{"compound": "Al₃Rh₂Mn", "space_group": "P4/mmm", "system": "(101) facet, 11.2 Å thick", "method": "HSEsol", "near-Fermi-level density of states (DOS, window half-width ≈ 0.2 eV) [states/eV per atom]": 0.261, "spin polarisation near the Fermi level [%]": 10.22, "maximum site-projected spin moment [μB]": 3.754}
{"compound": "Ti6GaC", "space_group": "R-3", "system": "(11-20) surface, 11.6 Å film", "method": "vdW-DF2", "near-Fermi-level density of states (DOS, window half-width ≈ 0.2 eV) [states/eV per atom]": 1.295}
{"compound": "TiScSi", "space_group": "P4/nmm", "method": "optPBE-vdW", "near-Fermi-level density of states (DOS, window half-width ≈ 0.2 eV) [states/eV per atom]": 0.882, "G_VRH [GPa]": 52.74, "modulus of elasticity (Hill average) [GPa]": 135.0, "c11 [GPa]": 141.6, "c12 [GPa]": 95.89, "c13 [GPa]": 58.46}
{"compound": "W₃V₄", "space_group": "I4/mmm", "system": "(101) facet, 9.1 Å thick", "method": "r2SCAN", "near-Fermi-level density of states (DOS, window half-width ≈ 0.2 eV) [states/eV per atom]": 0.983}
{"compound": "CoIr₂Ru", "space_group": "I4/mmm", "system": "(100) facet, 7.5 Å thick", "method": "PBEsol", "remark": "doubtful", "near-Fermi-level density of states (DOS, window half-width ≈ 0.2 eV) [states/eV per atom]": 1.567}
{"compound": "Cu₄RuY₅", "system": "(110)-oriented film, thickness ≈ 7 Å, Pd substituted for the outermost Cu", "method": "HSE06", "near-Fermi-level density of states (DOS, window half-width ≈ 0.2 eV) [states/eV per atom]": 0.574}
{"compound": "Y₆P₅As", "space_group": "C2/m", "system": "(010) facet, 6.0 Å thick", "method": "HSE06", "near-Fermi-level density of states (DOS, window half-width ≈ 0.2 eV) [states/eV per atom]": 0.232}
{"compound": "FeYGe₂", "space_group": "R3̄m", "method": "r2SCAN", "remark": "not the ground state", "near-Fermi-level density of states (DOS, window half-width ≈ 0.2 eV) [states/eV per atom]": 0.465, "average v_F [10⁵ m/s]": 4.445, "spin polarisation near the Fermi level [%]": -42.06, "maximum site-projected spin moment [μB]": 2.272}
{"compound": "Rh₂Ir₇", "space_group": "P3̄1m", "system": "(112̄0) facet, 7.0 Å thick", "method": "r2SCAN", "remark": "doubtful", "near-Fermi-level density of states (DOS, window half-width ≈ 0.2 eV) [states/eV per atom]": 1.280}
{"compound": "AlNiP", "system": "(110)-oriented film, ca. 12 Å thick, in the ordered crystal's own setting, outermost Al sites occupied by In", "method": "HSE06", "near-Fermi-level density of states (DOS, window half-width ≈ 0.2 eV) [states/eV per atom]": 0.267}
{"compound": "SrCoNi2", "space_group": "R-3m", "system": "(11-20) surface, 4.0 Å film", "method": "PBEsol+SOC", "near-Fermi-level density of states (DOS, window half-width ≈ 0.2 eV) [states/eV per atom]": 1.621, "maximum site-projected spin moment [μB]": 1.770, "maximum absolute site-resolved orbital moment m_orb [μB]": 0.160}
{"compound": "Cu₂Nb", "space_group": "I4/mmm", "system": "(100) facet, 5.4 Å thick", "method": "r2SCAN", "near-Fermi-level density of states (DOS, window half-width ≈ 0.2 eV) [states/eV per atom]": 1.266}
{"compound": "Ni5Ga2Si", "space_group": "I4/mmm", "system": "(100) surface, 7.3 Å film", "method": "r2SCAN+rVV10", "near-Fermi-level density of states (DOS, window half-width ≈ 0.2 eV) [states/eV per atom]": 0.703}
{"compound": "CuBaGe₃", "system": "(100)-oriented film, approximately 9 Å thick, indexed in the unit cell of the ordered structure", "method": "PBEsol", "remark": "doubtful", "near-Fermi-level density of states (DOS, window half-width ≈ 0.2 eV) [states/eV per atom]": 0.307}
{"compound": "AuPtLaSi₂", "space_group": "P4/nmm", "system": "(100) facet, 6.5 Å thick", "method": "r2SCAN", "near-Fermi-level density of states (DOS, window half-width ≈ 0.2 eV) [states/eV per atom]": 0.501}
{"compound": "L12 Cu₃Ag", "space_group": "Pm3̄m", "system": "(111) facet, 4.3 Å thick", "method": "r2SCAN+rVV10", "near-Fermi-level density of states (DOS, window half-width ≈ 0.2 eV) [states/eV per atom]": 0.281}